Computed values

[DFT-r2SCAN] Hf₂Zr₅NbN₈ (Immm) (remark: the magnetic order is undecided): largest atomic moment = 0.12 μB, magnetisation = 0.01 T, size of the spin polarisation at Fermi level = 2 %, lead of parallel spins over the best other order = 1 meV per magnetic atom
[DFT-r2SCAN] Cu₂BeSiS₄ (I-4): volume = 17 Å³ per atom
[r2SCAN+U with independent particles and r2SCAN+U's gap] Fe₅O₆ (P-1): spread of the onset of absorption between polarisations = 0.31 eV, electronic permittivity by independent particles = 5.82, absorption coefficient at 589 nm = 1.05 per μm, limiting solar efficiency of a film 30 nm thick = 6.7 %
[DFT-PBEsol] TiIr₂Be (Fm-3m): shear modulus = 133 GPa, Young's modulus = 342 GPa
[DFT-r2SCAN] La₃Cu₃Sb₄ (I-43d): volume = 24 Å³ per atom
[DFT-r2SCAN] YSb3S6 (Pmn21): energy of formation = -0.8 eV per atom
[r2SCAN+rVV10] LiZr₂Ir₂CuSn₂ (R3m): density = 10.85 g/cm³, cohesive energy = 5.68 eV/atom
[Boltzmann equation in PET-MAD, on a structure that the potential relaxed and DFT didn't] CdSnAs₂ (I-42d), temperature: 300, grain: 50: mean lattice thermal conductivity in grains of 50 nm at 300 K by the Boltzmann equation in a learned potential = 2.66 W/(m K)
[DFT-r2SCAN] PtSi₂ (Fm-3m), (111) surface plane: surface energy = 0.8 J/m²
[r2SCAN+rVV10] ordered Na₀.₂₅Li₂.₇₅P (Pm-3m): bulk modulus = 46 GPa
[DFT-r2SCAN] LiCaZn3Al4 (P4/mmm), spin-orbit: if heavy: resistivity at 300 K of a square wire 8 nm wide in r2SCAN, with any correction for spin-orbit coupling = 31.6 μΩ cm
[r2SCAN+rVV10] HgTe₄ (P3₁21): density = 7.20 g/cm³, energy above competing phases = 9 meV/atom, cohesive energy = 2.18 eV/atom
[DFT-r2SCAN] Ba2BiAlTe3Se2 (Pnma): bulk modulus = 26 GPa
[DD-r2SCANH] Na₂S₃ (Cmc2₁): calculated band gap = 2.8 eV
[a learned potential, on a structure that the potential relaxed and DFT didn't] KNa₂Au₂ (P4₂/mnm): volume by a learned potential, on a structure that it relaxed and DFT didn't = 25.65 Å³ per atom, formation energy by a learned potential, on a structure that it relaxed and DFT didn't = -0.120 eV per atom, energy above rivals by a learned potential, on a structure that it relaxed and DFT didn't = 56 meV per atom
[Boltzmann equation in r2SCAN] HfZrO4 (P21): share of the lattice thermal conductivity that is tunnelling between modes at 300 K by the Boltzmann equation in r2SCAN = 5.00 %, ratio of the best direction's lattice thermal conductivity to the worst's at 300 K by the Boltzmann equation in r2SCAN = 1.30, lattice thermal conductivity in r2SCAN at 300 K in the worst direction = 7.80 W/(m K), mean width of the phonons, as a share of their frequency, at 300 K by the Boltzmann equation in r2SCAN = 1.80 %, mean lattice thermal conductivity at 300 K by the Boltzmann equation in r2SCAN = 8.82 W/(m K)
[G0W0@r2SCAN] KNbTe2 (P-6m2): electrons' onset of fast impact ionisation by G0W0 = 2.1 eV, calculated band gap by G0W0, as the ionisation rates use it = 0.88 eV, holes' onset of fast impact ionisation by G0W0 = 3.3 eV, lifetime of electrons 15 eV above the conduction bottom by G0W0 = 0.43 fs
[DFT-r2SCAN] NaCd2InS4 (I-42m): net moment = 0.0 μB per atom
[DFT-r2SCAN] YScH (P6₃/mmc): density = 3.69 g/cm³, energy above competing phases = 71 meV/atom, cohesive energy = 3.82 eV/atom, states at Fermi level = 0.72 per eV per atom
[DFT-r2SCAN] Ti₈N₇ (P4₃32): volume = 10 Å³ per atom
[r2SCAN+U] Nb₆V₃O₁₁ (C2/m): bulk modulus = 178 GPa
[DFT-PBEsol] IrBe₂Al (Fm-3m): energy of formation = -0.4 eV per atom
[r2SCAN+U] UWO₆ (R-3): energy of formation = -2.7 eV per atom
[a fit to the RPA's screening (on r2SCAN's bands)] MgTiN₂ (I-42d): inverse range of the screening = 1.36 Å⁻¹
[rev-vdW-DF2] AsCl5 (Pmmn): density = 2.50 g/cm³, energy above competing phases = 57 meV/atom
[DFT-r2SCAN] KBe₄As₃ (P4/mmm): net moment = 0.0 μB per atom
[r2SCAN+D4] CdS₂ (P6₃/mmc): calculated band gap = 0.4 eV
[DFT-r2SCAN] hexagonal perovskite Ba₅Ta₄O₁₅: net moment = 0.0 μB per atom
[r2SCAN+DMFT at 600 K with no U on the anions and a fixed double counting, paramagnetic, from the conductivity under 0.5 eV] FeCoP₂ (P2₁/m): plasma energy of the conductivity under 0.5 eV by DMFT = 3.08 eV
[r2SCAN, averaged at 300 K, over all directions] SrAc₂H₄S₂ (I4/mmm): mean hole mass = 0.54 mₑ
[DFT-r2SCAN] MgZn₂O₃ (Cmc2₁), temperature: 300: lattice thermal conductivity along c at 300 K by the Boltzmann equation in r2SCAN = 29.88 W/(m K)
[DFT-r2SCAN] LiPd2Cu2 (R-3m): shear modulus = 38 GPa, Young's modulus = 104 GPa